First-principles data

## MgO [Fm-3m], Y on Mg's site, charge +1, no free-carrier scattering, 1e20 defects/cm³
HSE06 (partly with r2SCAN force constants) + T-matrix and Boltzmann transport results
remark: the same calculation in r2SCAN missed its lab check on dopants that give free carriers; the defect's scattering is probably a little low
suppression of the phonon thermal conductivity at 300 K: 26 %
Δ(1/κ) at 300 K: 6.6 m K/kW

## cubic diamond (C), Ag substitutional, neutral, 3 unpaired electrons, 1e20 defects/cm³
PBEsol (partly with r2SCAN force constants) + T-matrix and Boltzmann transport results
remark: the same calculation in r2SCAN missed its lab check; leaves out scattering by the defect's spin or reorientation; from a small supercell, whose images affect the defect strongly
suppression of the phonon thermal conductivity at 300 K: 78 %
Δ(1/κ) at 300 K: 1.5 m K/kW

## ZnInGaO₄ [R3m, rhombohedral], H replacing O, ordered model, (1 Ga + 3 Zn)-coordinated O site, charge +1, no free-carrier scattering, 1e20 defects/cm³, averaged over directions
PBEsol (partly with r2SCAN force constants) + T-matrix and Boltzmann transport results
remark: the same calculation in r2SCAN missed its lab check on dopants that give free carriers; the defect's scattering is probably a little low; the real, disordered material conducts heat much less well; probably a little high, from the phonon mesh
suppression of the phonon thermal conductivity at 300 K: 17 %
Δ(1/κ) at 300 K: 8.6 m K/kW

## beta-SiC, Fe replacing C, charge +1, 1 unpaired electron, Fe relaxed off the site, like an interstitial beside a vacancy, no free-carrier scattering, 1e20 defects/cm³
HSE06 (partly with r2SCAN force constants) + T-matrix and Boltzmann transport results
remark: the same calculation in r2SCAN missed its lab check on dopants that give free carriers; the defect's scattering is probably a little low; leaves out scattering by the defect's spin or reorientation; may not be converged in the phonon mesh; from a small supercell, whose images affect the defect strongly
suppression of the phonon thermal conductivity at 300 K: 67 %
Δ(1/κ) at 300 K: 3.8 m K/kW